r2SCAN + transition-state theory gives interstitial H in amorphous In-Ga-Sn-Zn oxide (In:Ga:Sn:Zn = 2:1:1:2) (145-atom sample no. 1) (remark: a learned potential made the glass; not checked against measurements) a ratio of the proton's diffusivity to the deuteron's (at 100 °C) of 2.5, a ratio of the proton's diffusivity to the deuteron's (at 200 °C) of 2.2, a ratio of the proton's diffusivity to the deuteron's (at 300 °C) of 2.0 and a ratio of the proton's diffusivity to the deuteron's (at 400 °C) of 1.8. r2SCAN + transition-state theory gives H_i defect in amorphous In-Ti oxide, cation ratio In:Ti = 5:1 (independent structural model 6 with 155 atoms) (remark: a learned potential made the glass; not checked against measurements) a ratio of the proton's diffusivity to the deuteron's (at 100 °C) of 2.1, a ratio of the proton's diffusivity to the deuteron's (at 200 °C) of 1.7, a ratio of the proton's diffusivity to the deuteron's (at 300 °C) of 1.6 and a ratio of the proton's diffusivity to the deuteron's (at 400 °C) of 1.5. r2SCAN + transition-state theory gives H_i defect in amorphous Sn-Zn oxide, cation ratio Sn:Zn = 1:2 (independent structural model 6 with 154 atoms) (remark: a learned potential made the glass; not checked against measurements) a ratio of the proton's diffusivity to the deuteron's (at 100 °C) of 3.0, a ratio of the proton's diffusivity to the deuteron's (at 200 °C) of 2.3, a ratio of the proton's diffusivity to the deuteron's (at 300 °C) of 2.0 and a ratio of the proton's diffusivity to the deuteron's (at 400 °C) of 1.8.